First-principles data

[r2SCAN on HSE06 geometries] wurtzite AlN (P63mc), Zr on Al's site next to interstitial N, charge +1, spin 1/2, about C1 symmetry, nucleus: Al with 4 N at 1.79 to 1.86 Å, 1.79 Å from the atom with the most spin (remark: the isotropic part lacks core polarization): isotropic ²⁷Al hyperfine coupling a = -15.0 MHz, axial ²⁷Al hyperfine coupling b (A∥ = a + 2b) = 1.18 MHz
[PBEsol on HSE06 geometries] α-Al2O3 (R-3c), Tc on Al's site, charge +2, spin 1, about C1 symmetry, nucleus: Al with 6 O at 1.79 to 2.12 Å, 2.88 Å from the atom with the most spin (remark: the isotropic part lacks core polarization): isotropic ²⁷Al hyperfine coupling a = 8.80 MHz, axial ²⁷Al hyperfine coupling b (A∥ = a + 2b) = 1.05 MHz